r2SCAN+rVV10 gives the (001) surface of ZnIn2SeS3 (P2/m) (ending in Se over S, from the bulk band edges) a CBM depth below vacuum of 4.93 eV.